Calculated properties

[EAM (force field)] tetragonal TaFePtPd (I-4m2), (001) biaxial strain, ε = +1% (remark: doubtful: it relaxed to a cell whose proportions differ from the given one's by over 8%): volume = 14.7 Å³ per atom